Calculations on Mo(CO)6 adsorbed on a full inhibitor layer of bis(dimethylamino)dimethylsilane (bound by SiMe2(NMe2)2 + H* → SiC4H12N* + C2H7N; 2.1 per nm²), less one molecule per cell, on amorphous SiO2 with 4.1 OH per nm² (1.45 nm² cell) with transition-state theory on HSE06-D3(BJ)//r2SCAN+rVV10 (remark: not checked against measurements; one patch of a glass that a learned potential made; the reference layer relaxed to a lower form; the slab has a lower form; with estimated vibrations) yield an Arrhenius activation energy E_a,des for desorption of the intact molecule, T = 250 °C of 0.57 eV, a decadic logarithm of the molecular desorption rate constant in s⁻¹ at 150 °C of 9.6, a decadic logarithm of the molecular desorption rate constant in s⁻¹ at 250 °C of 10.9 and a decadic logarithm of the molecular desorption rate constant in s⁻¹ at 350 °C of 11.8.
With transition-state theory on optB88-vdW//r2SCAN+rVV10, we obtain for MoOCl4 adsorbed on a full inhibitor layer of butanal (bound by butanal → C4H7O* + ½ H2; 4.0 per nm²) on clean W(110) surface (1.48 nm² of surface per supercell) (remark: not checked against measurements; it binds more strongly between the inhibitors; rates may be too high at low temperature; the adsorbed precursor is ionized, so this holds only at about one per cell; with estimated vibrations) an Arrhenius activation energy E_a,des for desorption of the intact molecule, T = 400 °C of 1.19 eV, a decadic logarithm of the molecular desorption rate constant in s⁻¹ at 250 °C of 5.1, a decadic logarithm of the molecular desorption rate constant in s⁻¹ at 400 °C of 7.7 and a decadic logarithm of the molecular desorption rate constant in s⁻¹ at 550 °C of 9.3.
Calculations on tetraisopropoxohafnium adsorbed on amorphous Si3N4, surface groups: 4.3 NH2/nm² + 4.3 NH/nm² (2.33 nm² of surface per supercell) with transition-state theory on ωB97M-V//r2SCAN+rVV10 (remark: not checked against measurements; one patch of a glass that a learned potential made; the slab has a lower form) yield an Arrhenius activation energy E_a,des for desorption of the intact molecule, T = 250 °C of 2.20 eV, a decadic logarithm of the molecular desorption rate constant in s⁻¹ at 150 °C of -2.8, a decadic logarithm of the molecular desorption rate constant in s⁻¹ at 250 °C of 2.3, a decadic logarithm of the molecular desorption rate constant in s⁻¹ at 350 °C of 5.7 and a decadic logarithm of the molecular desorption rate constant in s⁻¹ at 450 °C of 8.1.
Calculations on tetrakis(dimethylamido)hafnium adsorbed on a full inhibitor layer of bis(dimethylamino)dimethylsilane (bound by SiMe2(NMe2)2 → SiC6H17N2* + ½ H2; 1.9 per nm²), less one molecule per cell, on clean Ru(0001) surface (1.57 nm² of surface per supercell) with transition-state theory on r2SCAN+rVV10 (remark: not checked against measurements; with estimated vibrations) yield an Arrhenius activation energy E_a,des for desorption of the intact molecule, T = 250 °C of 1.08 eV, a log10 of the desorption prefactor of the molecularly adsorbed species in s⁻¹ at 250 °C of 19.1, a decadic logarithm of the molecular desorption rate constant in s⁻¹ at 150 °C of 6.2, a decadic logarithm of the molecular desorption rate constant in s⁻¹ at 250 °C of 8.7 and a decadic logarithm of the molecular desorption rate constant in s⁻¹ at 350 °C of 10.3.